DFT results

monoclinic HfO₂, complex of Sc replacing Hf and Si replacing Hf, charge -2, spin 1/2, about C1 symmetry, nucleus: Sc with 7 O at 2.05 to 2.31 Å, part of the defect, 2.88 Å from the atom with the most spin by HSE → net spin on the atom (in its Voronoi cell) 0.001 electrons, net s spin on the atom (in its PAW sphere) 0.001 electrons